4-atom Co cluster on the bare RuO₂(110) surface, most stable configuration found, no reaction with the surface by PBEsol (remark: the same calculation in r2SCAN+rVV10 missed its lab check; the slab's magnetism may be an artefact) => Eb/n relative to isolated adatoms (positive = attractive) 0.65 eV, energy per atom relative to the bulk metal 1.13 eV, E_bind per atom, free-atom reference (positive = stable) 4.69 eV
non-crystalline HfO₂ with 6.7 surface OH groups per square nanometer, inhibitor layer of pivalic acid (bound by tBuCOOH + OH* → C5H9O2* + H2O), simulation cell cross-section 1.19 nm² by r2SCAN+rVV10 (remark: this method missed its lab check on layers' densities and losses; one patch of a glass that a learned potential made) => saturated surface coverage, with filling stopped when sites run out or the energy gain per further molecule is more than 1.0 eV below that of the first 3.3 molecules per nm²
gas-phase reaction ScCp2(NEt2) → ScCp2 + NEt2 by PBE0-D3(BJ) (remark: not checked against measurements) => enthalpy of bond dissociation at 298 K 290.2 kJ/mol, reaction entropy at 298 K and 1 bar 226 J/(mol K)
w-AlN, Hᵢ-Nᵢ, charge +1, spin 1/2, about C1 symmetry, nucleus: N with 1 N at 1.34 Å and 2 Al at 1.85 to 1.86 Å, part of the defect and with the most spin by r2SCAN on HSE06 geometries => CQ(¹⁴N) -4.97 MHz, Voronoi spin population of the atom 0.623 electrons
Al3Zr (I4/mmm), randomly placed Al vacancies, D023 structure, 12.0 per 100 lattice sites, or 16% of the Al sites by PBEsol (remark: a cell changed shape, which a film might not allow; not fully relaxed) => density of states at the Fermi level 0.48 states/(eV atom)
amorphous In-Ga-Zn oxide (In:Ga:Zn = 3:1:2), In atom (with a share of the trapped electrons; neighbours O at 2.18, 2.18, 2.25, 2.38 and 2.52 Å; nearest metal Zn at 3.23 Å; 5.09 Å from the defect) at interstitial H (charge -1; as a hydroxyl; nearest metals Ga at 2.5 Å, In at 2.8 Å, Zn at 2.8 Å, Zn at 3.2 Å and Ga at 3.3 Å) by r²SCAN (remark: a learned potential made the glass; it may ionize in a larger cell; metals trap two of the electrons, and in HSE06 such forms are almost never as stable as charge +1) => s-electron gain inside the atomic sphere vs. the same atom with no defect 0.14
a-InGaO (In:Ga = 2:1), O atom (neighbours In at 2.13 Å (which has 6 O), In at 2.16 Å (6 O), In at 2.17 Å (6 O), In at 2.35 Å (6 O); 2.87 Å from the defect) at interstitial H (charge -1; as H on metal; nearest metals In at 1.8 Å, In at 2.2 Å, In at 2.5 Å, In at 3.0 Å and In at 3.2 Å) by r²SCAN (remark: not checked against measurements; a learned potential made the glass; usually not the lowest form at this charge; includes a lasting rearrangement of the glass; without the cell's charged background, about 0.2 eV higher per unit of positive charge; with the core hole its sign may differ) => O 1s binding energy shift without final-state effects, relative to the O average in the defect-free film 0.15 eV, initial-state contribution to the O 1s binding energy shift, referenced to the same atom with no defect present 0.44 eV
the reaction AlH(CH3)* → AlH* + CH3* on Al/Rh-terminated RhAl(110) by RPBE//rev-vdW-DF2 (remark: a bond is so stretched that an adsorbate may be little more than its pieces; the barrier may be far too high, as the path may not begin at the reactant's lowest pose) => activation energy from the adsorbed reactant 1.55 eV
wurtzite AlN alloyed with Mg and Ta at 25% and 12.5% of the cation sites, respectively, 0 GPa, Al₃₀Mg₁₂Ta₆N₄₈ quasirandom supercell, single configuration, one polar domain by LDA (remark: the same calculation in r2SCAN+rVV10 missed its lab check) => d33 17.4 pm/V, d31 -6.2 pm/V, d15 -3.5 pm/V, substrate-clamped piezoelectric response d33,f along c 10.70 pm/V
RuO₃* → RuO₂* + O* on Ru(0001) already carrying 5.9 × 10¹⁴ N adatoms/cm², cell cross-section 1.02 nm^2 by harmonic transition-state theory on rev-vdW-DF2 (remark: this method missed its lab check on clean surfaces' barriers) => log10 of the forward rate constant in s⁻¹ at 200 °C 10.9, log10 of the forward rate constant in s⁻¹ at 300 °C 11.2, log10 of the forward rate constant in s⁻¹ at 400 °C 11.5, log10 kb (s⁻¹ per site, unit coverages) at 300 °C 7.7
Ir (Fm3̄m), shear plane (001), shear direction [110], remaining stresses zero by r²SCAN => effective elastic constant of the slowest sound wave at shear strain γ = 7% 150.3 GPa
polar orthorhombic (Pca21) Hf₀.₅Zr₀.₅O₂ with Ge on 3.12% of the cation sites, stress-free, Zr₁₆Hf₁₅GeO₆₄ SQS supercell, one configuration by LDA (remark: not checked against measurements) => a 5.204 Å, unit-cell edge b 4.988 Å, c-axis lattice constant 5.010 Å
N₂O on the clean rutile TiO₂(110) surface, non-dissociative adsorption, θ = 0.87 nm⁻² by r2SCAN+rVV10 => surface preparation energy (distortion to the adsorption geometry) 0.03 eV, deformation energy of the adsorbate 0.00 eV, interaction energy of the deformed adsorbate and surface -0.55 eV, E_ads,nl (nonlocal dispersion part of the adsorption energy) -0.20 eV, ΔZPE of adsorption 0.03 eV, largest harmonic wavenumber of the adsorbed species 2349 cm⁻¹
zinc-blende GeSi (F-43m), P on Si's site, ordered model, charge +1, no free-carrier scattering, 1e20 defects/cm³ by r2SCAN + T-matrix and Boltzmann transport (remark: this method missed its lab check on dopants that give free carriers; the real, disordered material conducts heat much less well) => average phonon-defect relaxation rate 1/τ at 0.5 THz, force-constant change only 0.00024 ns⁻¹, average phonon-defect relaxation rate 1/τ at 1 THz, force-constant change only 0.0059 ns⁻¹, average phonon-defect relaxation rate 1/τ at 1.5 THz, force-constant change only 0.046 ns⁻¹, average phonon-defect relaxation rate 1/τ at 2 THz, force-constant change only 0.23 ns⁻¹, average phonon-defect relaxation rate 1/τ at 3 THz, force-constant change only 5.8 ns⁻¹, average phonon-defect relaxation rate 1/τ at 4 THz, force-constant change only 4.5 ns⁻¹
beta-Si₃N₄ (P6₃/m), Au_Si center, net magnetization 2 μB (q = +1), 1 μB (q = 0) by DD-r2SCAN + one-dimensional multiphonon theory with HSE06 coupling (remark: the spin is unsure; such values missed their lab check badly, and real capture can be far faster) => direct NMP hole capture cross section, 300 K, charge state 0 2.7e-15 cm²
amorphous InGaZnO4 of low density (4.75 g/cm³), O atom (bonded to 2 In and 2 Zn; 2.78 Å from the defect) at an O vacancy (charge 0; the missing O was bonded to 1 In and 3 Zn; nearest metals Zn at 1.6 Å, In at 1.6 Å, Zn at 2.3 Å, Zn at 3.0 Å and Zn at 3.1 Å) by HSE06 on r2SCAN geometries (remark: such values missed their lab check; a learned potential made the glass; includes a lasting rearrangement of the glass) => ¹⁷O QCC (C_Q) 2.42 MHz
the reaction CH2CCHCCH2* → CH2CCHCCH* + H* on Mo(111) by RPBE//rev-vdW-DF2 (remark: not checked against measurements) => reaction energy with each species adsorbed separately -0.12 eV
Ru substituted at the Ni position in non-crystalline Ni₅₀Zr₅₀, site average by RPBE on r2SCAN geometries (remark: the same calculation in r2SCAN missed its lab check; a learned potential made the glass; only 1 site gave a value; sites were chosen for an easy hop of the host's atom) => vacancy-assisted diffusion activation energy measured from the Ni self-diffusion value (difference of migration barriers, less the binding to the vacancy) 0.07 eV
wurtzite AlN with Zn on 8.33% of the cation sites and Si on 8.33% of the cation sites, (0001) film at +2% biaxial strain, one quasi-random Al40Zn4Si4N48 cell by r2SCAN+rVV10 => effective coordination number (ECN) of Al 3.9, mean bond length around Al 1.902 Å, effective coordination number (ECN) of Zn 4.0, mean bond length around Zn 2.034 Å, effective coordination number (ECN) of Si 3.9, mean bond length around Si 1.792 Å
a vacancy of Ru in amorphous Ru50Ti50, mean over sites by PBEsol on r2SCAN geometries (remark: not checked against measurements; a learned potential made the glass; sites were chosen for an easy hop of the host's atom) => vacancy formation energy relative to bulk Ru 1.52 eV
gas-phase dissociative ionization e⁻ + PMe2(NHMe) → PMe2 + NHMe⁺ (rearranged) + 2 e⁻ by PBE0-D3(BJ)//ωB97X-D3(BJ) (remark: not checked against measurements) => Eth (thermochemical, 0 K) 9.15 eV
w-ZnO(0001) capacitor (Pt(111) electrodes, shorted, V = 0), 8 cation layers thick, fcc Pt strained to match the film, abrupt interfaces, single domain by LDA on r2SCAN+rVV10 geometries (remark: the same calculation in HSE06 missed its lab check; carriers spilled into the film in r2SCAN+rVV10, so barriers and fields reflect a pinned band edge, not the interface) => electron SBH at the interface on the tail side of the polarization vector -0.38 eV, n-type Schottky barrier with polarisation pointing towards the interface 0.20 eV, depth of the valence-band maximum below the electrode Fermi level (P away from the interface) 1.14 eV, hole barrier Φh at the interface with positive bound polarization charge 0.56 eV
amorphous In-Ga-Zn oxide (In:Ga:Zn = 5:1:6), Ga atom (bonded to 4 O; 2.85 Å from the defect) at interstitial H (charge -1; as a hydroxyl; nearest metals In at 2.6 Å, In at 2.7 Å, In at 2.7 Å, Zn at 2.8 Å and Ga at 2.9 Å) by r²SCAN (remark: such values missed their lab check; a learned potential made the glass; metals trap two of the electrons, and in HSE06 such forms are almost never as stable as charge +1; includes a lasting rearrangement of the glass) => ⁷¹Ga quadrupolar coupling constant C_Q 22.6 MHz, quadrupolar asymmetry parameter ηQ 0.73
h-BN (P6₃/mmc), Mn_B center by r2SCAN+rVV10 with HSE06 band edges (remark: less sure for a partly filled d or f shell; the host's gap may be too narrow; this method missed its lab check) => (+/0) thermodynamic transition level above the valence band edge 2.20 eV, (+/0) thermodynamic transition level below the conduction band edge 3.31 eV, (0/-) thermodynamic transition level above the valence band edge 3.54 eV, (0/-) thermodynamic transition level below the conduction band edge 1.97 eV